Calculated properties

Task: estimate the LAK on r²SCAN geometries result for an In atom (bonded to 5 O; 3.47 Å from the defect) at interstitial H (charge +1; as a hydroxyl; nearest metals Ga at 2.2 Å, Ga at 2.4 Å, Zn at 2.5 Å, In at 3.0 Å and In at 3.0 Å) in In-Ga-Zn oxide (amorphous, 3:2:1 metal atomic ratio) (remark: such values missed their lab check, which had only other elements; a learned potential made the glass; the sign means little, as η is near 1).
Answer: C_Q (e²qQ/h) of ¹¹⁵In 189 MHz

Task: estimate the r²SCAN result for Pd on Hf's site in HfZrO4 [Cmmm].
Answer: net atomic charge of Pd from Bader analysis, defect charge state 0 1.56 e, net atomic charge of Pd from Bader analysis, defect charge state -1 1.35 e, net atomic charge of Pd from Bader analysis, defect charge state -2 1.13 e, net atomic charge of Pd from Bader analysis, defect charge state -3 0.70 e and net atomic charge of Pd from Bader analysis, defect charge state -4 0.12 e

Task: estimate the HSE06 on r²SCAN geometries result for an In atom (bonded to 4 O at 2.04 to 2.10 Å) in amorphous In2O3 (a-In2O3) (non-defective cell, melt-quench realization 5) (remark: such values missed their lab check, which had only other elements; a learned potential made the glass).
Answer: C_Q (e²qQ/h) of ¹¹⁵In 266 MHz

Task: estimate the r²SCAN+rVV10 result for the etch step (*Ge)(*GeH)2GeH + N2O(g) → (*Ge)(*GeH)GeH-O-*GeH + N2(g) (N2O inserting O into the Ge-Ge chain bond) on Ge(110) with a single hydrogen atom chemisorbed on each first-layer germanium atom (cell area 1.36 nm²).
Answer: Ge-O bond length of the shorter new bond in the product structure 1.78 angstrom and Ge-O bond length formed in the reaction, product geometry, longer of two 1.78 angstrom

Q: What does HSE06 give for a F interstitial in fluorite CaF2 (net spin moment: 1 μB for charge 0, 0 μB for charge -1) (remark: from an extrapolated curve; such barriers missed their lab check, and real ones can be far lower)?
A: The E_b,p (classical, CC diagram, q = -1 before capture) is 0.00 eV and the Marcus-theory energy barrier to hole capture, initial charge -1 is 0.02 eV.

Q: What does RPBE//r²SCAN+rVV10 give for the ligand transfer F* + CF3COOH → CF3COO* + HF, which hands CF3COO to a top Si atom (originally bonded to 3 O and 1 F) on α-cristobalite SiO2(101) with 4.9 F per nm² (1.63 nm² cell) (remark: r2SCAN+rVV10 missed its lab check on barriers)?
A: The activation energy E_a, referenced to the adsorbed state is 1.31 eV, the E_TS relative to the separated reactants is 1.49 eV, the activation energy of the reverse reaction, measured from the adsorbed products is 0.05 eV and the overall activation energy with desorption included, taken as the largest climb from any state to a later one is 1.49 eV.

Task: estimate the HSE06 on r²SCAN geometries result for an O atom (bonded to 1 Ga and 2 Zn; 2.87 Å from the defect) at an O vacancy (charge 0; the missing O was bonded to 1 Ga and 3 Zn; nearest metals Zn at 1.5 Å, Zn at 1.6 Å, Zn at 1.6 Å, Ga at 2.6 Å and Zn at 3.2 Å) in amorphous oxide of Ga and Zn in the atomic ratio 1:5 (remark: such values missed their lab check; a learned potential made the glass; the sign means little, as η is near 1).
Answer: ¹⁷O QCC (C_Q) 4.98 MHz

Q: What does HSE06 on r²SCAN+rVV10 geometries give for Pr-doped polar orthorhombic HfO2 (Pca2₁) with Pr on 6.25% of cation sites and charge-compensating vacancies on 1.56% of O sites (fully relaxed, single Hf30Pr2O63 SQS) (remark: not checked against measurements; 4f levels left out)?
A: The calculated energy gap (counting any defect levels) is 5.0 eV.

Task: estimate the binary-encounter-Bethe (BEB) theory on G0W0 levels//ωB97X-D3(BJ) result for gaseous LaCl2(OMe) (name: dichloro(methoxo)lanthanum) (remark: not checked against measurements).
Answer: maximum total electron-impact ionization cross section 17.6 Å² and peak position of the electron-impact ionization cross section 70 eV

Task: estimate the harmonic transition-state theory on RPBE//rev-vdW-DF2 result for SiH4* → SiH3* + H* on the Si-terminated NbSi2(10-12) surface with 7.8 CH3/nm² preadsorbed (supercell area of 1.53 nm²) (remark: the surface itself rearranges; the layer rearranges into a higher form than its reference, and a lower one may exist; may include a further rebuilding of the surface; the reactant is unbound in this method, so this means little).
Answer: log10 k_fwd (s⁻¹) at 200 °C 13.0, log10 k_fwd (s⁻¹) at 300 °C 13.1 and log10 k_fwd (s⁻¹) at 400 °C 13.1

Task: estimate the r²SCAN ΔSCF result for a Hf atom (bonded to 6 O at 2.02 to 2.71 Å and 1 N at 2.14 Å; bonded to the added N; 3.0 Å into the orthorhombic Hf0.5Zr0.5O2 from the electrode's outer plane that the polarization points away from) at N on O's site (1.3 Å outside the electrode's outer plane that the polarization points away from) in a stack of o-phase Hf0.5Zr0.5O2 with W(001) top and bottom electrodes and 6.0 added O per nm² (remark: atoms' shifts narrowly missed their lab check; one small model of the interface; the stack has a lower, rebuilt form; the oxide's binding energies are probably too high).
Answer: Hf 4f core-level shift relative to the free HfF4 molecule (solid BE from E_F, molecular BE from E_vac) -8.95 eV

Q: What does HSE06 on r²SCAN geometries give for Ag_Si at the extrinsic Frank partial in Si [#227] (Burgers vector 1/3⟨111⟩, line along ⟨110⟩, fault plane (111), core structure: 5/7 ring, with every atom fourfold, one defect per 15.4 Å of line) (remark: not checked against measurements)?
A: The ground-state charge of the core-segregated defect with E_F at the middle of the band gap is -1 e, the equilibrium charge state q in the bulk for E_F = E_VBM + E_g/2 is 0.00 e, the bulk defect level (+1/0) above E_v is 0.16 eV, the bulk defect level (0/-1) above E_v is 0.78 eV and the bulk defect level (-1/-2) above E_v is 1.13 eV.

Task: estimate the r²SCAN on HSE06 geometries result for a complex of a Ca-on-Ga substitution and a S-on-N substitution in wurtzite GaN (charge +1, spin 1/2, about Cs symmetry, nucleus: N with 3 Ga at 1.95 to 2.02 Å and 1 Ca at 2.22 Å, with the most spin).
Answer: C_Q(¹⁴N) 2.57 MHz and spin density integrated over the atom's Voronoi cell 0.638 electrons

Q: What does r²SCAN with half a core hole give for an O atom (neighbours Ga at 1.86 Å (which has 4 O), Ga at 1.88 Å (5 O), In at 2.10 Å (5 O)) in amorphous In-Ga oxide (In:Ga = 1:2) (defect-free, quenched sample 1, 1 eV broadening, energy scale calibrated to ZnO's measured peak) (remark: such values missed their lab check; a learned potential made the glass)?
A: The O K-edge onset energy (σ = 0.25 Mb) is 531.88 eV, the centroid energy of the O K-edge absorption spectrum between 528 and 548 eV is 539.35 eV, the O K-edge NEXAFS peak position (1st of 3) is 534.2 eV, the absorption peak position E_peak at the O K edge (peak 2 of 3) is 536.0 eV and the O K-edge absorption peak energy (3rd of 3 peaks) is 541.9 eV.

Q: What does ωB97X-D3(BJ) give for the transition structure for gas-phase silyl-group transfer between NiCl2 and SiH2Cl2 to form Ni(SiHCl2)Cl and HCl (along the triplet reaction coordinate)?
A: The sum of atomic spin populations over the first reactant is 1.69.

Q: What does HSE06 give for Hf on Al's site next to a vacancy of Al in theta-Al2O3 [C2/m] (charge 0, spin 1, on the Al site with 4 O at a mean 1.77 Å and the Al site with 4 O at a mean 1.77 Å, about Cs symmetry, nucleus: Al with 4 O at 1.75 to 1.79 Å, 3.17 Å from the atom with the most spin, mean of 2 alike) (remark: the ground state is unsure; the isotropic part lacks core polarization)?
A: The isotropic hyperfine parameter a for ²⁷Al is -1.76 MHz and the ²⁷Al anisotropic hyperfine constant b (A∥ = a + 2b) is 0.25 MHz.

Q: What does r²SCAN+rVV10 give for the reaction Si-Si + CH3OH → Si-OCH3 + H-Si of one molecule with one Si-Si bond in hydrogenated amorphous silicon-carbon alloy (a-SiC:H) with 42 at.% H (model composition Si40C44H60) (at one 2.39 Å bond picked for a low transition state, with the attacked Si bonded to 2 C and 2 Si, and the leaving Si to 1 H, 2 C and 1 Si at angles of 98°, 116° and 116° to the bond, with the molecule beside it, before it reacts) (remark: the glass is a bond-switching model)?
A: The attacked silicon to leaving silicon distance is 2.39 angstrom, the internuclear distance r between the attacked silicon and the oxygen of the attacking molecule is 5.22 angstrom, the d(O_molecule–H_transferred) is 0.97 angstrom and the distance d(Si–H) between the leaving and transferred atoms is 5.99 angstrom.

Task: estimate the r²SCAN + a Boltzmann size-effect model result for monoclinic CoGe [#12] (J ∥ [010] on (101), single crystal, Fuchs-Sondheimer-type diffuse surfaces with p = 0) (remark: not checked against measurements; its bulk resistivity comes from a calculation that missed its lab check).
Answer: line resistivity at 295 K (5 nm CD, aspect ratio 1) 10.9 micro-ohm cm, line resistivity at 295 K (10 nm CD, aspect ratio 1) 8.49 micro-ohm cm and line resistivity at 295 K (20 nm CD, aspect ratio 1) 7.29 micro-ohm cm

Task: estimate the optB88-vdW//rev-vdW-DF2 result for the reaction W(C6H6)2(g) + 12 N2O(g) → W(s) + C6H6(g) + 6 CO2(g) + 3 H2(g) + 12 N2(g) (remark: this method missed its lab check, putting depositions too far uphill).
Answer: electronic energy of reaction -30.62 eV, reaction Gibbs energy at 200 °C with all gaseous species at partial pressures of 1 bar -37.80 eV, reaction Gibbs energy at 300 °C with all gaseous species at partial pressures of 1 bar -39.09 eV and reaction Gibbs energy at 400 °C with all gaseous species at partial pressures of 1 bar -40.40 eV

Q: What does RPBE//rev-vdW-DF2 give for dissociation of adsorbed Mo((CH3)3CN)2(N(CH3)2)2 into Mo((CH3)3CN)(N(CH3)2)2 and (CH3)3CN, both adsorbed, on molybdenum (321) precovered by 5.4 Si atoms per square nanometre (supercell area of 1.67 nm²)?
A: The saddle-point energy with respect to the gaseous reactant is 1.64 eV.

Q: What does PBEsol ΔSCF on r²SCAN+rVV10 geometries give for an N atom (bonded to 2 C and Hf, and to Cu of the surface; one of 3 alike) of intact adsorbed HfCp(NMe2)3 on clean Cu(100) (adsorbate coverage of 0.99 per nm²) (remark: not checked against measurements)?
A: The core-level N 1s binding-energy shift (relative to N bonded to 2 C and Hf in gaseous HfCp(NMe2)3, a mean over 3 such atoms, after adding the adsorbate-free surface's work function) is 0.48 eV.

Q: What does r²SCAN on HSE06 geometries give for a complex of a Sc-on-Al substitution and a N vacancy in wurtzite AlN (charge 0, spin 1/2, about Cs symmetry, nucleus: Al with 4 N at 1.86 to 1.90 Å, 3.26 Å from the atom with the most spin, mean of 2 alike)?
A: The spin density integrated over the atom's Voronoi cell is 0.003 electrons.

Task: estimate the rev-vdW-DF2 result for Zr incorporated at one Ru lattice site in the surface plane of RuAl(110) with mixed Al–Ru termination.
Answer: vertical position of Zr above the clean surface's outermost atoms 0.09 angstrom, off-center displacement of Zr 0.11 angstrom, d_min(Zr–Al) 2.78 angstrom, d_min(Zr–Ru) 2.84 angstrom, Zr Bader charge 1.13 e and maximum host-atom displacement Δr_max 0.29 angstrom

Q: What does r²SCAN with a full core hole give for an O atom (neighbours In at 2.10 Å (which has 6 O), In at 2.19 Å (6 O), In at 2.34 Å (6 O), In at 2.38 Å (6 O)) in amorphous In-Ga oxide (In:Ga = 2:1) (defect-free, quenched sample 7, 1 eV broadening, energy scale calibrated to ZnO's measured peak) (remark: such values missed their lab check; a learned potential made the glass)?
A: The O K-edge onset energy (σ = 0.25 Mb) is 531.40 eV, the centroid energy of the O K-edge absorption spectrum between 528 and 548 eV is 537.77 eV, the O K-edge NEXAFS peak position (1st of 3) is 533.8 eV, the absorption peak position E_peak at the O K edge (peak 2 of 3) is 536.8 eV and the O K-edge absorption peak energy (3rd of 3 peaks) is 539.6 eV.